First-principles data

pristine rhodium (111) substrate, surface Rh atom (bonded to 2 H and 9 Rh; 0.2 Å above the adsorbate-free surface's top heavy atom) beside intact adsorbed H2, areal coverage of 1.01 per square nanometer by r2SCAN ΔSCF on r2SCAN+rVV10 geometries (remark: partly dissociated, with a bond stretched by over 18%; at best metastable, as a reacted form is lower) → Rh 3d5/2 XPS peak position on a Fermi-referenced binding-energy scale calibrated with one measured line 307.41 eV, Rh 3d5/2 chemical shift referenced to the substrate's own Rh 3d5/2 line 0.19 eV, Rh 3d5/2 XPS shift due to initial-state effects, measured from the substrate's own peak -0.11 eV, final-state relaxation term in BE(Rh 3d5/2) − BE(substrate Rh 3d5/2) 0.30 eV